Simulation summary

HSE06 on r²SCAN+rVV10 geometries gives polar orthorhombic (Pca21) Hf0.5Zr0.5O2 with Mg on 3.12% of the cation sites and compensating vacancies on 1.56% of the O sites ((001) film at 0% biaxial strain, one quasi-random Zr16Hf15MgO63 cell, uniform polarization reversal through the tetragonal structure) (remark: not checked against measurements) a switching barrier of 48.6 meV per formula unit.

HSE06 predicts that substitutional potassium on the gallium site (K_Ga) in wurtzite gallium(III) nitride (P6_3mc, hexagonal) (net spin 1 μB at charge -1 and 0 μB at charge -2) (remark: such barriers missed their lab check, and real ones can be far lower) has a classical capture barrier from the configuration-coordinate curves (electron capture at charge -1) of 0.28 eV, a Marcus capture barrier (electron capture at charge -1) of 0.36 eV and a Marcus capture barrier (hole capture at charge -2) of 0.32 eV.

harmonic transition-state theory on r²SCAN+rVV10//rev-vdW-DF2 predicts that the dissociation step Al(C5H7O2)* → Al* + C5H7O2* (C5H7O2 = acetylacetonate) on Mo(110) (acac: acetylacetonate) (remark: the same calculation in rev-vdW-DF2 missed its lab check on barriers; DFT didn't follow the whole path) has a log10 of the forward rate constant in s⁻¹ (200 °C) of 3.8, a log10 of the forward rate constant in s⁻¹ (300 °C) of 5.5, a log10 of the forward rate constant in s⁻¹ (400 °C) of 6.7 and a log10 of the backward rate constant in s⁻¹ (300 °C, per site at unit coverages) of 7.2.

ωB97M-V//ωB97X-D3(BJ) gives gaseous SiH(CF3) (name: hydrido(trifluoromethyl)silicon) an adiabatic electron affinity of 1.65 eV.

r²SCAN+rVV10 predicts that tetragonal (P42/nmc) ZrO2 with Al on 12.5% of the cation sites and Ta on 12.5% of the cation sites (stress-free, one quasi-random Zr24Al4Ta4O64 cell) (remark: not checked against measurements; the tetragonal cell is distorted, and is tetragonal only on average) has a theoretical band gap (counting any defect levels) of 4.2 eV.

RPBE predicts that an atomic vacancy on the (10-10)-oriented surface of HCP ruthenium (ideal cut, lowest-energy termination) (remark: the same calculation in r2SCAN missed its lab check on pure metals' adatoms) has a migration barrier (along [010]) of 1.33 eV, an activation energy of diffusion, formation plus migration (along [010]) of 2.31 eV, a migration barrier (across [010]) of 1.33 eV and an activation energy of diffusion, formation plus migration (across [010]) of 2.31 eV.

HSE06 (relaxed in HSE06) predicts that missing oxygen atom in amorphous In-Ga-Zn oxide with In, Ga and Zn in the atomic ratio 1:4:1 (174-atom sample no. 7, Fermi level at the conduction band minimum, against ½O2) (remark: a learned potential made the glass; not checked against measurements) has a formation energy at the most stable site (charge +2) of 3.01 eV and a formation energy at the most stable site (charge 0) of 2.84 eV.

rev-vdW-DF2 predicts that copper replacing one aluminum atom in the outermost layer of the (110) surface of IrAl terminated by aluminum and iridium has a height of Cu above the clean surface's top atoms of 0.02 Å, a displacement of Cu from the lattice site of 0.02 Å, a distance from Cu to the nearest Ir of 2.64 Å, a distance from Cu to the nearest Al of 2.97 Å, a Bader charge of Cu of 0.18 e and a largest displacement of a host atom of 0.06 Å.

r²SCAN-D4//ωB97X-D3(BJ) predicts that gas-phase negative ion formation via e⁻ + SF2Br → SF2 + Br⁻ (remark: not checked against measurements) has a thermochemical threshold energy at 0 K of -2.26 eV.

ωB97M(2)//PBE0-D3(BJ) gives the gas-phase reaction Hf(CF3)(OMe)3 → Hf(OMe)3 + CF3 (remark: not checked against measurements) a bond dissociation enthalpy at 298 K of 335.6 kJ/mol.

harmonic transition-state theory on RPBE//rev-vdW-DF2 gives the elementary step *AlI + *H → *Al + *HI over Cu(111) (remark: no saddle, and the path may rise further) a log10 of the forward rate constant in s⁻¹ (200 °C, per site at unit coverages) of -8.1, a log10 of the forward rate constant in s⁻¹ (300 °C, per site at unit coverages) of -4.0 and a log10 of the forward rate constant in s⁻¹ (400 °C, per site at unit coverages) of -1.1.

r2SCAN predicts that an O atom (bonded to 2 In and 1 Ga; 3.95 Å from the defect) at interstitial H (charge +1; as a hydroxyl; nearest metals Ga at 2.3 Å, In at 2.5 Å, In at 2.5 Å, Ga at 2.7 Å and Ga at 2.9 Å) in amorphous In-Ga oxide (In:Ga = 1:2) (remark: not checked against measurements; a learned potential made the glass; without the cell's charged background, about 0.2 eV higher per unit of positive charge; with the core hole its sign may differ) has an initial-state O 1s binding-energy shift (relative to its element's mean in the defect-free film) of -0.44 eV and an initial-state O 1s binding-energy shift (relative to the same atom without the defect) of 0.20 eV.

r²SCAN+rVV10 predicts that Ir substitutional at the Mo site of freestanding single-layer 2H-MoSe2 (remark: not checked against measurements) has a formation energy when neutral (from fcc Ir and bcc Mo) of 3.41 eV.

CCSD(T)//PBE0-D3(BJ) predicts that the gas-phase reaction SiMe4 + HF → SiMe3F + CH4 has a reaction enthalpy at 298 K of -152.3 kJ/mol.

PBEsol ΔSCF on r²SCAN+rVV10 geometries gives a surface Ir atom (bonded to 9 Ir, and to Si of the adsorbate; 1.2 Å below the adsorbate-free surface's top heavy atom) beside reacted SiH2I2 (split into HISi (on Ir and O), OH (with O from the slab, with no bond to the surface) and I (on Ir)) on Ir(111), with a quarter layer of O in fcc hollows (2×2) (coverage 0.98 per nm²) (remark: its lab check passed, but had no case like this; other products may be lower) a core-level Ir 4f7/2 binding energy (from the Fermi level, calibrated to one measured line) of 60.63 eV and a core-level Ir 4f7/2 binding-energy shift (relative to the substrate's own line) of -0.18 eV.

transition-state theory on rev-vdW-DF2//r²SCAN+rVV10 gives the etch step (*Si)SiCl3 + HCl(g) → *SiH + SiCl4(g) (HCl breaking the last Si-Si back bond; once the site has reacted with 2 HCl) on Si(100)(2×1)-H, one H atop each dimer atom (1.18 nm² cell) (remark: r2SCAN+rVV10 missed its lab check on barriers; a lower path may exist; other bonds change too) a log10 of the rate of crossing the barrier in s⁻¹ (from the gas at 1 Torr, per free site, 25 °C) of -28.7, a log10 of the rate of crossing the barrier in s⁻¹ (from the gas at 1 Torr, per free site, 250 °C) of -15.1, a log10 of the rate of crossing the barrier in s⁻¹ (from the gas at 1 Torr, per free site, 600 °C) of -7.8, a log10 of the rate constant of crossing the barrier in s⁻¹ (from the adsorbed state, 25 °C) of -22.3 and a log10 of the rate constant of crossing the barrier in s⁻¹ (from the adsorbed state, 250 °C) of -7.8.

r²SCAN ΔSCF on r²SCAN+rVV10 geometries predicts that a surface O atom (bonded to 2 Hf, and to Si of the adsorbate; 0.1 Å above the adsorbate-free surface's top heavy atom) beside reacted Si2H6 (split into SiH3 (on O) and SiH3 (on Hf)) on bare monoclinic HfO2(-111) (coverage 0.76 per nm²) (remark: its lab check passed, but had no case like this; other products may be lower) has a core-level O 1s binding energy (from the vacuum level of the adsorbate-free surface, calibrated to one measured line) of 536.64 eV, a core-level O 1s binding-energy shift (relative to the substrate's own line) of 1.16 eV, an initial-state part of the O 1s shift (relative to the substrate's own line) of 0.42 eV and a final-state (screening) part of the O 1s shift (relative to the substrate's own line) of 0.74 eV.

PBEsol + Boltzmann transport with a constant mean free path predicts that LaLi2O7Ta2 (I4/mmm, tetragonal) (r2SCAN structure) (remark: not checked against measurements) has a transverse orbital magnetoresistance Δρ/ρ (averaged over three axes, with field times mean free path at 100 T nm) of 0.43 %, a transverse orbital magnetoresistance Δρ/ρ (averaged over three axes, with field times mean free path at 1000 T nm) of 24 %, a longitudinal orbital magnetoresistance Δρ/ρ (averaged over three axes, with field times mean free path at 100 T nm) of 0.25 % and a longitudinal orbital magnetoresistance Δρ/ρ (averaged over three axes, with field times mean free path at 1000 T nm) of 2.6 %.

r2SCAN predicts that (10-10) cleavage through a layer of interstitial Li in aluminum nitride (P6_3mc, hexagonal) (wurtzite structure, 1.62 Li per nm² or 1 per 4 primitive cells of the plane, neutral cell, cut between atomic planes 1.79 Å apart, with Al and N outermost on both sides) has a traction (at a rigid opening of 0.25 Å) of 34.3 GPa, a traction (at a rigid opening of 0.45 Å) of 38.7 GPa, a traction (at a rigid opening of 0.65 Å) of 35.6 GPa, a traction (at a rigid opening of 0.9 Å) of 28.6 GPa, a traction (at a rigid opening of 1.4 Å) of 15.4 GPa and a traction (at a rigid opening of 2.2 Å) of 4.68 GPa.

ωB97M-V//ωB97X-D3(BJ) predicts that the gas-phase ion-pair formation e⁻ + BEt3 → BEt2⁺ + C2H5⁻ + e⁻ (remark: not checked against measurements) has a thermochemical threshold energy at 0 K of 10.30 eV.

r²SCAN+rVV10 predicts that substitutional nitrogen at the O site in the 180° polarization domain wall lying on (010) in Pca2_1 HfO2 (with the tetragonal pattern reversed and the polar layers in register, which is locally Pbca, at +1% biaxial strain across the polar axis, charge -1, defect at (0.25, 0.75, 0.25) of the non-polar parent's cell, 3-fold O site, one defect per 53 Å² of wall) (remark: not checked against measurements; uncorrected for its images' field, which can attract the wall) has a binding energy to the wall (positive if they attract) of 0.062 eV and a size of its energy difference between the two domains of 0.000 eV.

harmonic transition-state theory on optB88-vdW//rev-vdW-DF2 predicts that the reaction tmm* → CH2C(CH)CH2* + H* on Al-terminated RuAl(100) (tmm: trimethylenemethane) (remark: the same calculation in rev-vdW-DF2 missed its lab check on barriers) has a log10 of the forward rate constant in s⁻¹ (200 °C) of -3.0, a log10 of the forward rate constant in s⁻¹ (300 °C) of -0.2, a log10 of the forward rate constant in s⁻¹ (400 °C) of 1.8 and a log10 of the backward rate constant in s⁻¹ (300 °C, per site at unit coverages) of 4.3.

PBE0-D3(BJ)//ωB97X-D3(BJ) predicts that MoO2Br2 + HI → MoO2BrI + HBr (gas-phase protonolysis) (remark: the same calculation in ωB97M-V missed its lab check on transition metals' reaction enthalpies) has a reaction enthalpy at 298 K of 2.2 kJ/mol.

LAK ΔSCF on r²SCAN geometries predicts that a Ga atom (neighbours O at 1.87, 1.92, 1.93, 1.94 and 2.01 Å; nearest metal Ga at 2.79 Å) in amorphous InGaZnO4 cooled from the melt at 270 K/ps (defect-free, quenched sample 8) (remark: not checked against measurements; a learned potential made the glass) has a core-level Ga 2p binding-energy shift (relative to its element's mean in the defect-free film) of -0.27 eV.

LAK + Landauer transport predicts that the bcc W(110) / Mo-terminated A15 Mo3Al(001) junction (listed from the bottom up, matched at 14:4 surface cells, strained by up to 2.6%, close-packed rows parallel) (remark: the same calculation in r2SCAN missed its lab check on sharp joins of pure metals; an idealized interface; may not be converged) has a specific resistance of 2.56 fΩ m², a mean electron reflection probability (incident from the lower W) of 65.6 %, a mean electron reflection probability (incident from the upper Mo3Al) of 58.5 % and a Landauer conductance per area of 0.2426 ×10¹⁵ S/m².

HSE06 predicts that an N dangling bond (backed by three Ga) near the interface of Si3N4 on the polar faces of GaN (0.8 Å into the GaN from interface 2, the N face, (000-1), of GaN against Si3N4, total charge 0, reaction: N• + H2 → N-H + H) (remark: one path at one site in one model; the released atom ends up bonded, not free; the reactants have a lower arrangement; not checked against measurements) has an energy of the initial state relative to the neutral dangling bond alone and H2 in the gas of 0.36 eV.

rev-vdW-DF2 predicts that Mo_W–V_Se complex in free-standing monolayer 2H-WSe2 has a most stable charge with Fermi level in mid gap of 0.00 e.

transition-state theory on ωB97M-V//r²SCAN+rVV10 predicts that the reaction butanal → C4H8O* (in which its C bonds to the surface's O) on hydroxylated ZrO2(-111) in the monoclinic phase, with 4.5 bridging OH/nm² (1.33 nm² cell, gas at 10 Pa) (remark: r2SCAN+rVV10 missed its lab check on sticking probabilities; a higher saddle may lie on the way; includes a rearrangement of the surface; no saddle was found) has a log10 of the forward rate per site in s⁻¹, ignoring the reverse reaction (250 °C) of 4.4.

r²SCAN+rVV10 predicts that the (10-10) face of carbon (P6_3/mmc, hexagonal) (graphitic structure, 17.0 Å slab, relaxed in the 1×1 cell, a cut that shares one atomic plane's atoms between the two sides) (remark: may depend on the slab's thickness; r2SCAN probably overstates the clean faces' magnetism) has a work function of 4.5 eV. As measured, C (phase not stated) has a work function of 5 eV (thermionic).

ωB97X-D3(BJ) gives gaseous GeCl3(OSiH3) (name: trichloro(siloxy)germane) a zero-point energy of 0.944 eV.

r2SCAN predicts that the hcp Ru(0001) / RuAl(110) (CsCl type) junction (listed from the bottom up, matched at 15:8 surface cells, strained by up to 2%, close-packed rows parallel) (remark: an idealized interface) has a net Bader charge per area of the lower Ru of -3.0 e/nm² and a net Bader charge per area of the upper RuAl of 3.0 e/nm².

PBEsol predicts that H-for-O substitution in the Mo(110)/a-Al2O3/Mo(110) stack (excess O: 6.2 nm⁻²) (1.0 Å from the electrode's outer plane at interface 1, at a site bonded to 1 Al + 3 Mo, 8.9×10¹³ per cm²) (remark: one site in one model; only its sign was checked against measurements) has a shift of the electron barrier (positive if the effective work function rises) of -0.02 eV.